DFT results

MoRu6Al5 (Cmmm) | DFT-r2SCAN | N_4d(E$_{F}$) of Mo in states/(eV·Mo atom) 0.26 | N_4d(E$_{F}$) of Ru in states/(eV·Ru atom) 0.86 | N_3p(E$_{F}$) of Al in states/(eV·Al atom) 0.13
RaZrSi3O9 (P-6c2) | DFT-r2SCAN | ⟨q$_{Bader}$⟩(Ra) 1.74 e | ⟨q$_{Bader}$⟩(Zr) 2.78 e | ⟨q$_{Bader}$⟩(Si) 3.33 e | ⟨q$_{Bader}$⟩(O) -1.61 e